At the SCAN level, RuRhAl2 (space group Pm, No. 6) shows a near-Fermi-level density of states (DOS, window half-width ≈ 0.4 eV) of 0.312 states/eV per atom. According to DFT (PBE), ZrV2TaSi8 (space group C222) has a near-Fermi-level density of states (DOS, window half-width ≈ 0.4 eV) of 0.382 states/eV per atom. At the DFT (PBE) level, GdFeO3-type SRO (+1.2% biaxial strain in the (100) plane) shows a near-Fermi-level density of states (DOS, window half-width ≈ 0.4 eV) of 0.850 states/eV per atom. At the vdW-DF-cx level, Pd4Au3Ag2In3 (space group P-3m1, No. 164) (at 3 GPa) shows a near-Fermi-level density of states (DOS, window half-width ≈ 0.4 eV) of 0.329 states/eV per atom.